Computed values

- a-SiO2 (4.1 OH/nm²), HfCl4 adsorbed on a full inhibitor layer of acetic acid (bound by AcOH + OH* → C2H3O2* + H2O; 3.4 per nm²), in-plane cell area 1.45 nm²: transition-state theory on ωB97M-V//r²SCAN+rVV10 (remark: not checked against measurements; one patch of a glass that a learned potential made; the slab has a lower form; with estimated vibrations) Arrhenius activation energy of molecular desorption at 250 °C 1.44 eV, base-10 logarithm of the rate constant for desorption of the intact molecule in s⁻¹ at 150 °C 0.6, base-10 logarithm of the rate constant for desorption of the intact molecule in s⁻¹ at 250 °C 3.9, base-10 logarithm of the rate constant for desorption of the intact molecule in s⁻¹ at 350 °C 6.1
- bare Ru(0001), bis(ethylcyclopentadienyl)ruthenium adsorbed on a full inhibitor layer of methanesulfonic acid (bound by MeSO3H → CH3SO3* + ½ H2; 5.7 per nm²), 1.57 nm² cell: transition-state theory on optB88-vdW//r²SCAN+rVV10 (remark: not checked against measurements; the reference layer relaxed to a lower form; with estimated vibrations) Arrhenius activation energy of molecular desorption at 250 °C 0.87 eV, base-10 logarithm of the rate constant for desorption of the intact molecule in s⁻¹ at 150 °C 7.9, base-10 logarithm of the rate constant for desorption of the intact molecule in s⁻¹ at 250 °C 9.9, base-10 logarithm of the rate constant for desorption of the intact molecule in s⁻¹ at 350 °C 11.2
- a-HfO2 (6.7 OH/nm²), aniline adsorbed, in-plane cell area 1.19 nm²: transition-state theory on r²SCAN+rVV10 (remark: not checked against measurements; one patch of a glass that a learned potential made) Arrhenius activation energy of molecular desorption at 250 °C 1.28 eV, log₁₀ of the Arrhenius prefactor for desorption of the intact molecule, in s⁻¹, at 250 °C 18.3, base-10 logarithm of the rate constant for desorption of the intact molecule in s⁻¹ at 150 °C 3.1, base-10 logarithm of the rate constant for desorption of the intact molecule in s⁻¹ at 250 °C 6.0, base-10 logarithm of the rate constant for desorption of the intact molecule in s⁻¹ at 350 °C 8.0, base-10 logarithm of the rate constant for desorption of the intact molecule in s⁻¹ at 450 °C 9.4
- pristine W(110), MoCl5 adsorbed on a full inhibitor layer of tris(dimethylamino)(methyl)silane (bound by SiMe(NMe2)3 → SiC5H15N2* + C2H6N*; 1.3 per nm²), less one molecule per cell,, in-plane cell area 1.48 nm²: transition-state theory on r²SCAN+rVV10 (remark: not checked against measurements; with estimated vibrations) Arrhenius activation energy of molecular desorption at 400 °C 6.83 eV, log₁₀ of the Arrhenius prefactor for desorption of the intact molecule, in s⁻¹, at 400 °C 18.7, base-10 logarithm of the rate constant for desorption of the intact molecule in s⁻¹ at 250 °C -47.2, base-10 logarithm of the rate constant for desorption of the intact molecule in s⁻¹ at 400 °C -32.5, base-10 logarithm of the rate constant for desorption of the intact molecule in s⁻¹ at 550 °C -23.2
- clean (100)-oriented TiN surface, WF6 adsorbed on a full inhibitor layer of aniline (bound by aniline → C6H6N* + ½ H2; 4.5 per nm²), in-plane cell area 1.78 nm²: transition-state theory on optB88-vdW//r²SCAN+rVV10 (remark: not checked against measurements; with estimated vibrations) Arrhenius activation energy of molecular desorption at 400 °C 0.50 eV, base-10 logarithm of the rate constant for desorption of the intact molecule in s⁻¹ at 250 °C 10.6, base-10 logarithm of the rate constant for desorption of the intact molecule in s⁻¹ at 400 °C 11.7, base-10 logarithm of the rate constant for desorption of the intact molecule in s⁻¹ at 550 °C 12.4
- pristine Mo(110), MoO2Cl2 adsorbed on a full inhibitor layer of isopropanol (bound by iPrOH → C3H7O* + ½ H2; 3.9 per nm²), in-plane cell area 1.54 nm²: transition-state theory on optB88-vdW//r²SCAN+rVV10 (remark: not checked against measurements; with estimated vibrations) Arrhenius activation energy of molecular desorption at 400 °C 0.95 eV, base-10 logarithm of the rate constant for desorption of the intact molecule in s⁻¹ at 250 °C 9.0, base-10 logarithm of the rate constant for desorption of the intact molecule in s⁻¹ at 400 °C 11.1, base-10 logarithm of the rate constant for desorption of the intact molecule in s⁻¹ at 550 °C 12.4
- pristine Cu(111), bis(cyclopentadienyl)dimethylhafnium adsorbed, in-plane cell area 0.88 nm²: transition-state theory on rev-vdW-DF2//r²SCAN+rVV10 (remark: this method missed its lab check on desorption) Arrhenius activation energy of molecular desorption at 250 °C 0.62 eV, base-10 logarithm of the rate constant for desorption of the intact molecule in s⁻¹ at 150 °C 9.9, base-10 logarithm of the rate constant for desorption of the intact molecule in s⁻¹ at 250 °C 11.3, base-10 logarithm of the rate constant for desorption of the intact molecule in s⁻¹ at 350 °C 12.3, base-10 logarithm of the rate constant for desorption of the intact molecule in s⁻¹ at 450 °C 12.9
- hydroxylated m-ZrO2(-111) with 4.5 × 10¹⁴ bridging OH/cm², ethanol adsorbed, in-plane cell area 1.33 nm²: transition-state theory on rev-vdW-DF2//r²SCAN+rVV10 (remark: not checked against measurements; includes a rearrangement of the surface) Arrhenius activation energy of molecular desorption at 250 °C 1.17 eV, base-10 logarithm of the rate constant for desorption of the intact molecule in s⁻¹ at 150 °C 3.2, base-10 logarithm of the rate constant for desorption of the intact molecule in s⁻¹ at 250 °C 5.9, base-10 logarithm of the rate constant for desorption of the intact molecule in s⁻¹ at 350 °C 7.7, base-10 logarithm of the rate constant for desorption of the intact molecule in s⁻¹ at 450 °C 9.0